Compound	Symmetry	Case	Theory	Result
Co$_2$Cs$_2$O$_7$Si$_2$	Pnn2, #34	-	PBE+U	V/N 18.8 Å³/atom
BaLa$_5$S$_8$	I$\bar{4}$, #82	-	PET-OMat-S (machine-learned potential)	elastic constant C$_{44}$ 28.17 GPa; VRH Poisson's ratio 0.296; speed of sound (longitudinal, polycrystalline) 4.501 km s⁻¹; transverse elastic wave velocity in the polycrystal 2.424 km s⁻¹; Debye temperature Θ$_D$ from the average sound velocity 276.4 K
MgO$_6$PbTiZn	R3, #146	at the lattice parameters of MgZnPbMnO$_6$	DFT-PBEsol	effective mass of electrons 0.46 m0
huanzalaite (magnesium tungstate)	-	+1% biaxial strain in (001), no Poisson relaxation	DFT-HSE06	mean nearest-neighbour distance 1.877 Å; minimum first-shell distance around W 1.792 Å; longest W–neighbour distance in the first coordination sphere 2.137 Å
C$_5$Ti$_2$WZr$_2$	R$\bar{3}$m, #166	R$\bar{3}$m site ordering, fraction of unlike pairs = 25%	DFT-PBEsol	enthalpy of formation -0.72 eV atom⁻¹
AgAl$_4$Co$_2$Ni	Pmm2, #25	-	DFT-r2SCAN	mean density of states in a window of roughly ±0.2 eV centred on E$_F$ 0.340 states/eV per atom; DOS spin polarization near E$_F$ -14.84 %; largest local spin magnetic moment μ$_{spin}$ 1.034 μB
HfS$_2$ (hafnium disulfide)	R$\bar{3}$m, #166	at the lattice parameters of MoS$_2$	DFT (LDA)	mean density of states in a window of roughly ±0.2 eV centred on E$_F$ 0.257 states/eV per atom; average electron speed at the Fermi level 5.859 10⁵ m/s
Ga5N2As2Sb	Cm	-	WC	mean density of states in a window of roughly ±0.2 eV centred on E$_F$ 0.096 states/eV per atom